Q: What does r2SCAN give for a free-standing 0.63 nm thick (110) film of RuAl [Pm-3m] (3 atomic layers, with 7.9 Cl atoms/nm² adsorbed in an ordered layer on the top face) (remark: not checked against measurements; magnetic here, unlike the bulk, perhaps spuriously; the adsorbed atoms are so close that they probably repel and overlap)?
A: The adsorption energy per Cl atom relative to ½ Cl2 (negative = bound, no ZPE) is -2.11 eV.

Task: estimate the r2SCAN result for an O atom (bonded to 1 In, 1 Ga and 1 Zn; 2.55 Å from the defect) at an O vacancy (charge +2; the missing O was bonded to 2 In, 1 Ga and 1 Zn; nearest metals Zn at 2.0 Å, In at 2.4 Å, Ga at 2.6 Å, In at 2.8 Å and Zn at 3.2 Å) in amorphous InGaZnO4 (cooled at 3 K/ps) (remark: such values missed their lab check; a learned potential made the glass).
Answer: ¹⁷O quadrupole coupling C_Q (eQV_zz/h) 6.04 MHz and EFG tensor asymmetry 0.19